Simulation summary

With DFT-r2SCAN, we obtain for C on Si's site next to P on Si's site in 4H-SiC [P63mc] (4H polytype, charge -1, C1 symmetry) (remark: further local modes may be missing) a shortest P–C bond length at the defect of 1.705 Å, an average distance between the defect C atom and 3 neighboring C atoms of 1.609 Å and a total spin magnetic moment of 0 μB.